Computed values

HSE06 ΔSCF on r²SCAN+rVV10 geometries run on hydroxylated m-HfO2(-111) slab with 2.3 singly coordinated and 2.3 bridge-bonded OH groups per nm² of surface, Si atom (bonded to 3 O and C, and to O of the surface) of intact adsorbed (3-aminopropyl)triethoxysilane, surface concentration Γ = 0.76 nm⁻² (remark: its lab check passed, but had no case like this; partly dissociated, with a bond stretched by over 18%; a bond of the surface opens) finished: BE(Si 2p3/2) relative to E_vac of the surface prior to adsorption (single-line experimental calibration) = 106.74 eV
PBEsol ΔSCF on r²SCAN+rVV10 geometries run on Si(100)-p(2×2) (clean, buckled dimers), surface Si atom (bonded to 3 Si, and to O of the adsorbate; 0.4 Å below the adsorbate-free surface's top heavy atom) beside intact adsorbed hexafluoroacetylacetone (enol), surface concentration Γ = 0.85 nm⁻² (remark: its lab check passed, but had no case like this) finished: BE(Si 2p3/2) relative to E_vac of the surface prior to adsorption (single-line experimental calibration) = 105.10 eV, Si 2p3/2 chemical shift referenced to the substrate's own Si 2p3/2 line = 0.76 eV
RPBE ΔSCF on r²SCAN+rVV10 geometries run on O-precovered Ru(0001) (0.25 ML, hcp sites, 2×2), Si atom (bonded to F and 3 C) of intact adsorbed SiMe3F, surface concentration Γ = 0.99 nm⁻² (remark: its lab check passed, but had no case like this; the hole is probably overscreened in this small cell) finished: Si 2p3/2 BE (vs. EF, one-point calibration to experiment) = 101.60 eV
PBEsol ΔSCF on r²SCAN+rVV10 geometries run on TiSi2(001) (Strukturbericht C54, clean surface), surface Si atom (bonded to Si and 4 Ti, and to Hf of the adsorbate; 0.2 Å above the adsorbate-free surface's top heavy atom) beside intact adsorbed HfCp(NMe2)3, surface concentration Γ = 0.64 nm⁻² (remark: its lab check passed, but had no case like this; the thin slab distorts; the surface is metastable, as it has a lower form; partly dissociated, with a bond stretched by over 18%) finished: Si 2p3/2 BE (vs. EF, one-point calibration to experiment) = 99.16 eV, Si 2p3/2 chemical shift referenced to the substrate's own Si 2p3/2 line = 0.00 eV
r²SCAN ΔSCF on r²SCAN+rVV10 geometries run on (101)-oriented α-cristobalite SiO2 with a single-silanol surface concentration of 4.9 × 10¹⁴ cm⁻², Si atom (bonded to 2 F, and to O of the surface) of intact adsorbed SiF2, surface concentration Γ = 0.61 nm⁻² (remark: its lab check passed, but had no case like this; at best metastable, as a reacted form is lower) finished: BE(Si 2p3/2) relative to E_vac of the surface prior to adsorption (single-line experimental calibration) = 108.44 eV, Si 2p3/2 chemical shift referenced to the substrate's own Si 2p3/2 line = -0.20 eV, initial-state Si 2p3/2 chemical shift referenced to the substrate signal = -0.70 eV, final-state contribution to the Si 2p3/2 core-level shift relative to the substrate peak = 0.50 eV
PBEsol ΔSCF on r²SCAN+rVV10 geometries run on W(110) (clean surface), Si atom (in SiH; bonded to H, and to 3 W of the surface; one of 2 alike) of reacted Si2H6 (split into 2 × SiH3 (on W)), surface concentration Γ = 0.88 nm⁻² (remark: its lab check passed, but had no case like this; other products may be lower) finished: Si 2p3/2 BE (vs. EF, one-point calibration to experiment) = 99.85 eV
PBEsol ΔSCF on r²SCAN+rVV10 geometries run on Ge(100)-(2×1) with one OH and one H coadsorbed on each dimer in a non-alternating arrangement along the row, Si atom (in C3H9Si; bonded to 3 C, and to O of the surface) of reacted SiMe3Cl (split into C3H9Si (on O) and Cl (with no bond to the surface)), surface concentration Γ = 0.78 nm⁻² (remark: its lab check passed, but had no case like this; other products may be lower) finished: BE(Si 2p3/2) relative to E_vac of the surface prior to adsorption (single-line experimental calibration) = 105.79 eV
r²SCAN ΔSCF on r²SCAN+rVV10 geometries run on clean (010)-oriented NiSi surface (Pnma convention, b shorter than a and c), surface Si atom (bonded to 4 Ni and Si, and to Zn of the adsorbate; 0.2 Å above the adsorbate-free surface's top heavy atom; one of 2 alike) beside reacted ZnMe2 (split into CH3Zn (on Ni and Si) and CH3 (on Si)), surface concentration Γ = 0.89 nm⁻² (remark: its lab check passed, but had no case like this; the thin slab distorts; the surface is metastable, as it has a lower form; other products may be lower) finished: Si 2p3/2 BE (vs. EF, one-point calibration to experiment) = 98.86 eV, Si 2p3/2 chemical shift referenced to the substrate's own Si 2p3/2 line = -0.71 eV, initial-state Si 2p3/2 chemical shift referenced to the substrate signal = -0.53 eV, final-state contribution to the Si 2p3/2 core-level shift relative to the substrate peak = -0.18 eV
PBEsol ΔSCF on r²SCAN+rVV10 geometries run on bare alpha-Al2O3 (0001), Si atom (bonded to 3 Cl and Si; one of 2 alike) of intact adsorbed Si2Cl6, surface concentration Γ = 0.73 nm⁻² (remark: its lab check passed, but had no case like this; at best metastable, as a reacted form is lower) finished: BE(Si 2p3/2) relative to E_vac of the surface prior to adsorption (single-line experimental calibration) = 108.96 eV
PBEsol ΔSCF on r²SCAN+rVV10 geometries run on am-InGaZnO4 with a surface OH concentration of 6.9 per nm², Si atom (in C3H9Si; bonded to 3 C, and to O of the surface) of reacted SiMe3Cl (split into C3H9Si (on O) and Cl (on In)), surface concentration Γ = 0.86 nm⁻² (remark: its lab check passed, but had no case like this; one small patch, and a learned potential made the glass; the surface is metastable, as it has a lower form; other products may be lower) finished: BE(Si 2p3/2) relative to E_vac of the surface prior to adsorption (single-line experimental calibration) = 106.06 eV
HSE06 ΔSCF on r²SCAN+rVV10 geometries run on bare β-Si3N4(0001), surface Si atom (bonded to 3 N, and to O of the adsorbate; 1.6 Å below the adsorbate-free surface's top heavy atom) beside adsorbed atomic O, coverage 0.67 per nm² (remark: its lab check passed, but had no case like this; the surface is metastable, as it has a lower form; a bond of the surface opens) finished: BE(Si 2p3/2) relative to E_vac of the surface prior to adsorption (single-line experimental calibration) = 107.51 eV, Si 2p3/2 chemical shift referenced to the substrate's own Si 2p3/2 line = 0.69 eV
RPBE ΔSCF on r²SCAN+rVV10 geometries run on CoSi2(111) without adsorbates, its outer trilayer consisting of one Co plane between two Si planes, surface Si atom (bonded to 3 Co, and to O of the adsorbate; 0.1 Å above the adsorbate-free surface's top heavy atom) beside intact adsorbed SiMe3(OMe), surface concentration Γ = 0.91 nm⁻² (remark: its lab check passed, but had no case like this) finished: Si 2p3/2 BE (vs. EF, one-point calibration to experiment) = 99.60 eV, Si 2p3/2 chemical shift referenced to the substrate's own Si 2p3/2 line = 0.10 eV
r²SCAN ΔSCF on r²SCAN+rVV10 geometries run on clean (110)-oriented GaAs surface, Si atom (in ClH2Si; bonded to 2 H and Cl, and to As of the surface) of reacted SiH2Cl2 (split into ClH2Si (on As) and Cl (on Ga)), surface concentration Γ = 0.74 nm⁻² (remark: its lab check passed, but had no case like this; other products may be lower) finished: BE(Si 2p3/2) relative to E_vac of the surface prior to adsorption (single-line experimental calibration) = 106.41 eV
RPBE ΔSCF on r²SCAN+rVV10 geometries run on clean (110)-oriented RuAl surface, Si atom (bonded to 2 N and 2 C) of intact adsorbed SiMe2(NMe2)2, surface concentration Γ = 1.00 nm⁻² (remark: its lab check passed, but had no case like this; the hole is probably overscreened in this small cell) finished: Si 2p3/2 BE (vs. EF, one-point calibration to experiment) = 101.83 eV